compound	symmetry	functional	theoretical bandgap energy [eV]
Ta4NbN5	P-6m2	DFT-r2SCAN	0.00